DFT-r2SCAN run on PdAu intermetallic (C2/m, #12), neutral Au on the Pd site, 36-atom cell finished: mean outward shift of the defect site's first shell of neighbours = 0.017 Å, largest shift of a host atom = 0.032 Å
DFT-r2SCAN run on B2GaP3 (Cm, #8), neutral B vacancy (site 4 of 4), 24-atom cell (remark: doubtful: the cell, or its vacuum, may be too small for this result) finished: mean outward shift of the defect site's first shell of neighbours = 0.292 Å, largest shift of a host atom = 0.647 Å
DFT-r2SCAN run on indium gallium arsenide (InGa4As5) (I-4m2, #119), neutral As vacancy (site 3 of 3), 30-atom cell finished: mean outward shift of the defect site's first shell of neighbours = -0.065 Å, largest shift of a host atom = 0.578 Å
DFT-r2SCAN run on lithium copper oxide (Li5CuO4) (C2/m, #12), neutral Li on the Cu site, 40-atom cell finished: mean outward shift of the defect site's first shell of neighbours = 0.064 Å, largest shift of a host atom = 0.150 Å
DFT-PBEsol run on lithium copper arsenide (Li2CuAs) (P-3m1, #164), neutral Cu vacancy, 32-atom cell finished: mean outward shift of the defect site's first shell of neighbours = -0.023 Å, largest shift of a host atom = 0.108 Å
DFT-r2SCAN run on Ag2TeS (Pc), neutral S vacancy, 32-atom cell finished: mean outward shift of the defect site's first shell of neighbours = -0.199 Å, largest shift of a host atom = 0.852 Å
DFT-r2SCAN run on V3Pt4Ni intermetallic (Pmmm, #47), neutral Pt vacancy (next to 4 Pt and 8 V), 32-atom cell finished: mean outward shift of the defect site's first shell of neighbours = -0.071 Å, largest shift of a host atom = 0.100 Å
DFT-r2SCAN run on VMnAl2 intermetallic (P4/mmm, #123), neutral Al on the vanadium site, 32-atom cell (remark: doubtful) finished: mean outward shift of the defect site's first shell of neighbours = 0.018 Å, largest shift of a host atom = 0.058 Å